Simulation summary

[HSE] Te_S defect in a free-standing 2H-MoS₂ monolayer: favoured charge state q for E_F in the middle of the gap = 0.00 e, q of the only stable charge state = 0.00 e